We ran r2SCAN on ScRu3Al2 (Cmmm, no. 65) and found that its minimum Ru–Al interatomic distance is 2.57 angstrom and its minimum Sc–Ru interatomic distance is 2.65 angstrom. We ran r2SCAN on SrScPt2Zn (I-4m2, no. 119) and found that its minimum Pt–Zn interatomic distance is 2.67 angstrom, its minimum Sc–Pt interatomic distance is 2.67 angstrom and its minimum Sr–Pt interatomic distance is 3.27 angstrom. We ran r2SCAN on YPtCuSi2 (P4/nmm, no. 129) and found that its minimum Cu–Si interatomic distance is 2.41 angstrom, its minimum Pt–Si interatomic distance is 2.41 angstrom and its minimum Y–Si interatomic distance is 3.07 angstrom. When K2NaNpBr6 (P21/c, no. 14) is calculated with r2SCAN+U, the minimum Np–Br interatomic distance is 2.90 angstrom, the minimum Na–Br interatomic distance is 2.95 angstrom and the minimum K–Br interatomic distance is 3.30 angstrom. When La2Zn7Al (P-4m2, no. 115) is calculated with r2SCAN, the nearest-neighbour spacing d(Zn–Zn) is 2.49 angstrom, the minimum Zn–Al interatomic distance is 2.57 angstrom and the minimum La–Zn interatomic distance is 3.29 angstrom. We ran r2SCAN+rVV10 on Ce3Pt3Bi4 (I-43d) and found that its minimum Pt–Bi interatomic distance is 2.82 angstrom and its minimum Ce–Pt interatomic distance is 3.07 angstrom. When HgPd4F12 (I4/mmm, no. 139) is calculated with r2SCAN, the minimum Pd–F interatomic distance is 2.01 angstrom and the minimum Hg–F interatomic distance is 2.41 angstrom. When Y4CoPt (C2/c, no. 15) is calculated with r2SCAN, the minimum Y–Co interatomic distance is 2.80 angstrom and the minimum Y–Pt interatomic distance is 2.89 angstrom. We ran r2SCAN+rVV10 on C11H14N4O9 (P21, no. 4) and found that its minimum H–O interatomic distance is 1.01 angstrom, its minimum H–N interatomic distance is 1.03 angstrom, its minimum C–H interatomic distance is 1.08 angstrom, its minimum C–O interatomic distance is 1.22 angstrom, its minimum O–N interatomic distance is 1.23 angstrom and its nearest-neighbour spacing d(C–C) is 1.37 angstrom. We ran r2SCAN on BaSrGe4 (Immm) and found that its nearest-neighbour spacing d(Ge–Ge) is 2.53 angstrom, its minimum Sr–Ge interatomic distance is 3.35 angstrom and its minimum Ba–Ge interatomic distance is 3.52 angstrom. We ran r2SCAN on Tl2HfSi3O9 (P63/m, no. 176) and found that its minimum Si–O interatomic distance is 1.60 angstrom, its minimum Hf–O interatomic distance is 2.07 angstrom and its minimum Tl–O interatomic distance is 2.90 angstrom. When Rb4AgCu3F12 (I4/mmm, no. 139) is calculated with r2SCAN+U, the minimum Cu–F interatomic distance is 1.87 angstrom, the minimum Ag–F interatomic distance is 2.05 angstrom and the minimum Rb–F interatomic distance is 2.95 angstrom. We ran r2SCAN on Sc3Pd4Zn (R-3m, no. 166) and found that its minimum Sc–Pd interatomic distance is 2.71 angstrom and its minimum Pd–Zn interatomic distance is 2.79 angstrom. We ran r2SCAN+U+rVV10 on RbMnI3 (P-1, no. 2) and found that its minimum Mn–I interatomic distance is 2.65 angstrom and its minimum Rb–I interatomic distance is 3.63 angstrom. When Ca2PtSi2 (P4/mbm) is calculated with r2SCAN, the nearest-neighbour spacing d(Si–Si) is 2.46 angstrom, the minimum Pt–Si interatomic distance is 2.54 angstrom and the minimum Ca–Si interatomic distance is 2.94 angstrom. When InSb2Se (Cm, no. 8) is calculated with r2SCAN+rVV10, the minimum Sb–Se interatomic distance is 2.64 angstrom, the minimum In–Se interatomic distance is 2.73 angstrom and the nearest-neighbour spacing d(Sb–Sb) is 2.86 angstrom. When Ni2PtCu (I-4m2, no. 119) is calculated with r2SCAN, the minimum Ni–Cu interatomic distance is 2.57 angstrom, the nearest-neighbour spacing d(Ni–Ni) is 2.57 angstrom and the minimum Ni–Pt interatomic distance is 2.57 angstrom. We ran r2SCAN on La2PtCuAu (P21/m, no. 11) and found that its minimum Pt–Cu interatomic distance is 2.58 angstrom, its minimum Cu–Au interatomic distance is 2.74 angstrom and its minimum La–Pt interatomic distance is 2.97 angstrom. We ran r2SCAN+rVV10 on Cs3Y3PuSe8 (R-3m, no. 166) and found that its minimum Pu–Se interatomic distance is 2.84 angstrom, its minimum Y–Se interatomic distance is 2.87 angstrom and its minimum Cs–Se interatomic distance is 3.58 angstrom. When HfZrBiSb (P-3m1, no. 164) is calculated with r2SCAN+rVV10, the minimum Hf–Sb interatomic distance is 2.84 angstrom, the minimum Zr–Sb interatomic distance is 2.85 angstrom and the minimum Hf–Bi interatomic distance is 3.00 angstrom. When Mo3FeRh6 (P21/m, no. 11) is calculated with r2SCAN, the nearest-neighbour spacing d(Rh–Rh) is 2.65 angstrom, the minimum Fe–Rh interatomic distance is 2.66 angstrom, the minimum Mo–Fe interatomic distance is 2.66 angstrom and the minimum Mo–Rh interatomic distance is 2.67 angstrom. We ran r2SCAN on CaFe2Al9 (P6/mmm) and found that its minimum Fe–Al interatomic distance is 2.31 angstrom and its minimum Ca–Al interatomic distance is 3.44 angstrom. When Fr2Hg2F7 (C2/m, no. 12) is calculated with r2SCAN, the minimum Hg–F interatomic distance is 2.02 angstrom and the minimum Fr–F interatomic distance is 3.02 angstrom. We ran r2SCAN on Sc2Pt3Al5 (Cmc21) and found that its minimum Pt–Al interatomic distance is 2.48 angstrom, its minimum Sc–Pt interatomic distance is 2.71 angstrom and its minimum Sc–Al interatomic distance is 2.93 angstrom. We ran r2SCAN on Pd3RhTe2 (Ibam) and found that its minimum Rh–Te interatomic distance is 2.67 angstrom and its minimum Pd–Te interatomic distance is 2.70 angstrom. When Rb2Li2ZrSe4 (C2/m, no. 12) is calculated with r2SCAN+rVV10, the minimum Li–Se interatomic distance is 2.47 angstrom, the minimum Zr–Se interatomic distance is 2.71 angstrom and the minimum Rb–Se interatomic distance is 3.45 angstrom. When Co2F5 (P-1, no. 2) is calculated with r2SCAN+U, the minimum Co–F interatomic distance is 1.84 angstrom. When Nb4VMo3 (Pmmm, no. 47) is calculated with r2SCAN, the minimum Nb–Mo interatomic distance is 2.75 angstrom and the minimum Nb–V interatomic distance is 2.78 angstrom. We ran r2SCAN+rVV10 on C18H12Br5Fe2N6S6 (R3, no. 146) and found that its minimum C–H interatomic distance is 1.08 angstrom, its minimum C–N interatomic distance is 1.31 angstrom, its nearest-neighbour spacing d(C–C) is 1.36 angstrom, its minimum C–S interatomic distance is 1.70 angstrom, its minimum Fe–N interatomic distance is 1.94 angstrom and its minimum Fe–Br interatomic distance is 2.34 angstrom. When CrMnIrGe (F-43m, no. 216) is calculated with r2SCAN, the minimum Cr–Ge interatomic distance is 2.61 angstrom, the minimum Cr–Mn interatomic distance is 2.61 angstrom and the minimum Mn–Ir interatomic distance is 2.61 angstrom. We ran r2SCAN on ScIrCuIn (F-43m, no. 216) and found that its minimum Ir–In interatomic distance is 2.78 angstrom and its minimum Sc–Cu interatomic distance is 2.78 angstrom. When HoAl3 (R-3m, no. 166) is calculated with r2SCAN, the nearest-neighbour spacing d(Al–Al) is 2.71 angstrom and the minimum Ho–Al interatomic distance is 2.95 angstrom.